Formula  Symmetry  System  Functional  Remark  Substitution energy [eV]
15R-SiC  R3m  As substituting for C (site 2 of 5), 1 in 20  DFT (PBEsol)  -  3.86
LiAgCl₂  I4₁/amd, #141  Hg_Ag center, 1 out of 8  revPBE  doubtful: it includes the strain energy of another functional's geometry  0.83
Sr₂AlTaO₆ (strontium aluminum tantalate)  C2/m, #12  Si_Al center, 1 out of 4  DFT (PBEsol)  -  2.77
InGa₃S₄  P3m1, #156  As_S center (site 2 of 4), 1 out of 16  DFT-LDA  doubtful: it includes the strain energy of another functional's geometry  1.89
AlGaMgO₄  R3m, #160  Ge_Al center, 1 out of 4  PET-OMat-S (machine-learned potential)  -  4.15
cubic trivanadium silicide  -  Ge_Si center, 1 out of 8  DFT (PBEsol)  -  0.49
Mo₄S₅Se₃  P3m1, #156  W_Mo center (site 1 of 4), 1 out of 12  vdW-DF  doubtful: it includes the strain energy of another functional's geometry  0.32
TiS₂ (titanium disulphide)  -  vanadium-for-Ti substitution in a sheet, 1 out of 12  DFT-LDA  -  1.56
K6Si2O7  P21/c  Cl substituting for O (site 3 of 4), 1 in 14  SevenNet-l3i5+D3(BJ) (machine-learned potential)  -  1.64
ThRh2Si2  I4/mmm  Al substituting for Si, 1 in 10  r2SCAN meta-GGA  -  0.42
beta-titanous chloride  -  Ru_Ti center, 1 out of 6  DFT-LDA  doubtful: it includes the strain energy of another functional's geometry  3.94
wurtzite zinc monosulfide  -  Al_Zn center, 1 out of 18  r2SCAN meta-GGA  -  1.37
YAl3N4  P3m1  C substituting for N (site 2 of 4), 1 in 16  DFT (PBE)  -  4.26
ScNbIr₆B  F4̄3m, #216  Ta_Nb center, 1 out of 4  DFT-LDA  doubtful: it includes the strain energy of another functional's geometry  -0.24
CSi7  Pmm2  In substituting for C, 1 in 4  DFT (PBEsol)  -  0.20
NaAlGe  P4/nmm, #129  Cu_Ge center, 1 out of 8  DFT-LDA  doubtful: it includes the strain energy of another functional's geometry  0.95
3C-metallic silver  -  Mg_Ag center, 1 out of 27  DFT (PBE)  doubtful: it includes the strain energy of another functional's geometry  -0.62
KMgScN₂  P4̄m2, #115  Sb_Mg center, 1 out of 8  r2SCAN meta-GGA  doubtful: it includes the strain energy of another functional's geometry  3.46
CoAl₆  I4/mmm, #139  Cu_Co center, 1 out of 5  DFT-LDA  doubtful: it includes the strain energy of another functional's geometry  1.02
PtNiGeSi  Pm  Zn substituting for Pt (next to 2 Ge, 2 Ni, 2 Pt and 4 Si), 1 in 8  DFT (PBE)  -  2.02
Pb₂ZrTiO₆ (lead zirconate titanate 50/50)  P4mm, #99  Cu_Pb center (site 2 of 2), 1 out of 6  DFT (PBEsol)  -  2.28
stannite-type Cu₂HgSiTe₄  -  B_Si center, 1 out of 4  PET-OMAD-S (machine-learned potential)  -  0.89
NbWS₃Se  P1, #1  Br_Se center (next to 2 Nb and 1 W), 1 out of 4  PET-MAD-S 1.6 (machine-learned potential)  doubtful: it includes the strain energy of another functional's geometry  -0.31
GeSb₂Te₄ (GST-124)  R3m, #160  I_Te center (next to 3 Sb), 1 out of 16  r2SCAN meta-GGA  -  0.30